First-principles data

When an O atom (in CH3Cl2HfO; bonded to C and Hf; accepting an H bond from O) of the adsorbed product of the step O-HfCl3* + MeOH → O-HfCl2(OMe)* + HCl (earlier: HfCl4 binds at O-H and loses Cl as HCl) on low-cristobalite SiO2 (101) facet terminated by single silanols at 4.9/nm² (adsorbate coverage of 0.61 per nm²) is calculated with HSE06 ΔSCF on r2SCAN+rVV10 geometries (remark: its lab check passed, but had no case like this; the product may have lower forms), the O 1s XPS peak position on a binding-energy scale zeroed at the adsorbate-free surface's vacuum level and calibrated with one measured line is 537.41 eV and the O 1s binding energy shift relative to the substrate peak is -0.55 eV.